With r2SCAN (on a learned potential's structures, which DFT didn't relax again where its forces were small, with any size correction from that potential's own relaxations), we obtain for BaBe2Si2O7 (Pmn21, No. 31) (ion: Cu, by: interstitial, directions: 1) a migration barrier for interstitial Cu of 1.41 eV.